Simulation summary

Task: estimate the r²SCAN result for FLaO3Se (space group P21/c).
Answer: calculated density 5.19 g/cm^3, E_compound − E_competing phases 4 meV per atom and cohesive energy 5.23 eV per atom

Q: What does r²SCAN give for the (011) surface of GaVO4 (space group C2221) (on: cation)?
A: The H2O adsorption energy at a metal or metalloid cation site is -1.63 eV, the NH3 adsorption energy at a metal or metalloid cation site is -2.16 eV and the E_ads(H2O) − E_ads(NH3) on a metal or metalloid ion is 0.53 eV.

Q: What does HSE06+D3 give for WMo2Se2S16 (space group P312)?
A: The computed Eg is 2.20 eV.

Q: What does r2SCAN+rVV10 give for Bi3Ca5 (space group P63/mcm)?
A: The shear modulus G is 27 GPa and the tensile modulus is 64 GPa.

Task: estimate the r²SCAN result for CuSiTi (space group I4/mmm).
Answer: incompressibility 158 GPa

Task: estimate the r2SCAN+rVV10 result for ClDyH2 (space group P-3m1) (remark: 4f moments left out).
Answer: net spin moment 0.00 μB per atom

Q: What does r2SCAN+rVV10 give for the (010) surface of AcTaO4 (space group P2/c)?
A: The surface energy σ is 0.86 J/m^2.

Task: estimate the HSE06 result for Rb3V5O14 (space group P31m).
Answer: computed Eg 3.49 eV